* Y4LuP5 (I4/m), +3% biaxial strain in the (001) plane: PET-OMat-S (machine-learned potential) strain-induced change in total energy 24.51 meV/atom, average in-plane stress (tensile positive) 5.397 GPa
* cubic BaFeO3 (Pm-3m): DFT-HSE06 density of states within about 0.2 eV of the Fermi energy 0.075 states/eV per atom, spin polarization near E_F 99.99 %, largest local magnetic moment (spin contribution) 3.750 μB
* thallium(I) hexafluoroantimonate (#166), relaxed from R-3m: DFT-PBEsol formation enthalpy -2.26 eV/atom
* intermetallic Sc3RuCo2Ga3 (#189): MS-B86bl theoretical band gap 0.00 eV
* K2CdSnI6 (R3), +1% biaxial strain in the (0001) plane: DFT-HSE06 volume per atom 43.5 Å³ per atom
* Ru2B3 (ruthenium boride) (#194), (11-20) plane strained biaxially by +2%: PBEsol+DMFT max. long-lived d moment (PM state) 0.065 μB, largest instantaneous d-shell moment m_inst 1.520 μB, quasiparticle mass renormalization 1.124
* intermetallic Co7Sn (#225): BEEF-vdW formation enthalpy 0.14 eV/atom
* ScHfNO2 (I212121), +2% biaxial strain in the (001) plane, other dimensions held: DFT-HSE06 theoretical band gap 3.49 eV
* VRu2TiN4 (vanadium ruthenium titanium nitride) (#156): DFT-r2SCAN volume per atom 9.7 Å³ per atom
* TaNbIr10 (C2/m): DFT (LDA) (remark: doubtful: it includes the strain energy of another functional's geometry) formation enthalpy -0.39 eV/atom
* intermetallic MgNi2Ga (#221): DFT (LDA) (remark: doubtful: it includes the strain energy of another functional's geometry) formation enthalpy -0.28 eV/atom
* ScNbF8 (Amm2): DFT-PBEsol (remark: without LO-TO splitting) top zone-centre optical mode 719 cm-1